Computed values

formula; symmetry; method; result
In3AlN3Sb; P3m1; HSE; DOS near E_F (about ±0.2 eV) 0.113 states/eV per atom
GaPd2La; R-3m, no. 166; HISS; "DOS near E_F (about ±0.2 eV) 0.424 states/eV per atom; mean magnitude of the group velocity on the Fermi surface 6.874 10⁵ m/s"